compound & space group & case & theory & remark & conduction band minimum below the vacuum level [eV] \\
\hline
Na$_{2}$PtI$_{6}$ & R$\bar{3}$, no. 148 & two-dimensional structure, 1-layer & LDA & - & 5.13 \\
MgMoF6 & C2/m & sheet, 2 layers & HLE16 & - & 9.00 \\
SrAuBi & P63mc & (11-20) surface, 7.2 Å film & mTASK & - & 2.77 \\
SnPt$_{2}$O$_{6}$ & - & point defect V$_{O}$ (q = 0) (next to 3 Pt) in a sheet, calculated in a cell of 27 atoms & GAM & doubtful & 5.94 \\